First-principles data

[PET-OMat-S (machine-learned potential)] orthorhombic Sn₂PbSi (Pmm2, #25): bulk modulus K = 38 GPa
[GGA-PBE] KLiPbN2 (P-4m2): bulk modulus K = 42 GPa
[SevenNet-l3i5 (machine-learned potential)] cubic NaBiHf₂O₆ (Fm3̄m, #225): bulk modulus K = 169 GPa
[PET-OMAD-S (machine-learned potential)] tetragonal Mg₂GeZnS₄ (P4mm, #99): bulk modulus K = 74 GPa
[GGA-PBE] tetragonal TiSiC₂ (P4̄m2, #115): bulk modulus K = 184 GPa
[PET-OMAD-S (machine-learned potential)] monoclinic YGaInN₃ (Cm, #8): bulk modulus K = 138 GPa
[SevenNet-l3i5+D3(BJ) (machine-learned potential)] orthorhombic Na₃ZrF₈ (Cmcm, #63): bulk modulus K = 30 GPa
[vdW-DF] trigonal CdZn₃S₃Se (P3m1, #156): bulk modulus K = 48 GPa
[r²SCAN] C7Si (P3m1): bulk modulus K = 348 GPa
[GGA-PBEsol] Hf3ZrN4 (Cmmm), on the lattice of Hf3TiN4: bulk modulus K = 345 GPa
[GGA-PBEsol] orthorhombic TlAg₂I₃ (Cmcm, #63): bulk modulus K = 17 GPa
[PBE+D3(BJ)] trigonal WReSe₃Te (P3m1, #156): bulk modulus K = 54 GPa